According to r²SCAN, NiRhSe2 [P-3m1] has a volume per atom of 16.5 Å³ per atom.